Computed values

Formula, Space group, Method, Remark, Result
Ca2AuBi, Fm-3m, DFT-r2SCAN, -, mass per unit volume 7.42 g/cm3; ΔE vs. competing phases 3 meV/atom; E_coh 3.40 eV per atom; N(EF) 0.00 per eV per atom
GaVMo2O6, "R3, no. 146", r²SCAN+U+rVV10, -, maximum on-site magnetic moment 1.67 Bohr magnetons; μ_0M_s 0.00 T; energy gain of the FM state over the most stable alternative spin configuration -195 meV per magnetic atom
NaTiNSe, "Pmmn, no. 59", DFT-r2SCAN, -, mass per unit volume 4.18 g/cm3; E_coh 4.73 eV per atom
LuUCl8, "I-4, no. 82", r²SCAN+U, the magnetic order is undecided, net magnetic moment μ 0.10 μB/atom